First-principles data

* MgRhSb [Pnma, no. 62]: r²SCAN DOS at EF 0.54 per eV per atom